Within r2SCAN, YAlGeO5 (space group Pbam, no. 55) is found to have a net magnetic moment μ of 0.00 μ_B/atom. Within r2SCAN, Ra3Er2O5Cl2 (space group I4/mmm) is found to have a ρ of 7.74 g/cc and a formation energy with respect to competing phases of -14 meV/atom. intermetallic CoIr8(100) (space group I4/mmm, no. 139) was studied in r2SCAN, where its γ_surf equals 2.91 J/m^2. Within r2SCAN, the (110) surface of Zr3SnN (space group Pm-3m) is found to have a γ_surf of 1.30 J/m^2. Within a search for surface states (r2SCAN+U+rVV10), delafossite cuprous ferrite (space group R-3m, no. 166) (face: (0 1 2)) is found to have a calculated part of the energy gap Eg taken up by surface states of 0.10 eV, a calculated extent of occupied surface states into the band gap of 0.10 eV and a calculated in-gap extent of unoccupied surface states below the bulk CBM of 0.00 eV. Within r2SCAN+rVV10, Mg2Al2Se4S (space group P3m1, no. 156) is found to have an elastic shear modulus of 23 GPa and an elastic modulus of 58 GPa. Within r2SCAN+rVV10, the cobalt gallium germanide Co3Ga2Ge2 (space group Immm, no. 71) is found to have an elastic shear modulus of 79 GPa and an elastic modulus of 203 GPa. Within the study of doping limits (r2SCAN+rVV10, against HSE06's band edges), the thallium copper tin telluride Tl2Cu2SnTe4 (space group Fmm2, no. 42) is found to have a CBM energy minus n-type Fermi-level pinning energy of 0.18 eV and a p-type doping limit above the VBM of 0.30 eV. Bi2NiMnO6 (space group P21/c) was studied in r2SCAN, where its E_f equals -1.49 eV atom⁻¹. Within r2SCAN, Pb16Ti15MoO48 (space group Fmm2) is found to have an E_f of -2.49 eV atom⁻¹. the silver magnesium gallium selenide AgMgGaSe3 (space group Cm, no. 8) was studied in r2SCAN, where its calculated band gap equals 0.74 eV. Within r2SCAN, the yttrium zinc germanide Y2ZnGe3 (space group Pnma, no. 62) is found to have a mean E_vac for a set of vacancies of 0.99 eV. intermetallic MnGa2 (space group P-1, no. 2) was studied in r2SCAN, where its calculated band gap equals 0.00 eV. Within PBEsol, intermetallic Nb5Cu (space group P4/mmm, no. 123) is found to have an elastic shear modulus of 43 GPa and an elastic modulus of 119 GPa. the barium zinc antimonide Ba2ZnSb2 (space group Ibam, no. 72) was studied in HSE06, where its calculated smallest valence-to-conduction band separation at the same k-point equals 1.02 eV and its calculated Eg (with SOC) equals 0.59 eV. Within r2SCAN, intermetallic La2RhAu (space group P2_1/m, no. 11) is found to have an elastic shear modulus of 18 GPa and an elastic modulus of 49 GPa. The (103) surface of Ag3Al (space group P4/nmm) was studied in r2SCAN, where its workfunction equals 4.27 eV. Within PBEsol, intermetallic Ag7Sn3 (space group P2_1/m, no. 11) (compare: elements) is found to have a V_PBEsol of 18.69 A^3/atom and an energy of formation ΔEf (GGA-PBEsol) of -0.022 eV atom⁻¹. Within r2SCAN, CdCrO4 (space group Cmcm) is found to have an elastic shear modulus of 27 GPa and an elastic modulus of 70 GPa. Ga2Si2O7 (space group P-1, no. 2) was studied in r2SCAN, where its E_f equals -2.55 eV atom⁻¹. Within r2SCAN, a (20-3) slab of rhodium platinum germanide Rh16Pt7Ge (space group Cm, no. 8) is found to have a γ_surf of 2.38 J/m^2. Ti8C3N(01-12) (space group R-3m, no. 166) (slab: large) was studied in RPBE, where its chlorine adsorption energy calculated with the RPBE functional equals -2.464 eV. The (120) surface of Ti2VO4 (space group Fdd2) (on: cation) was studied in r2SCAN+U, where its adsorption energy for CO bound to a cationic metal or metalloid centre equals -1.73 eV, its adsorption energy for H2O bound to a cationic metal or metalloid centre equals -1.22 eV and its E_ads(CO) − E_ads(H2O) on a metal or metalloid ion equals -0.52 eV. Ba2Zn2(AsO4)2(TeO3) (space group P2_1/c, no. 14) was studied in r2SCAN, where its B0 equals 49 GPa.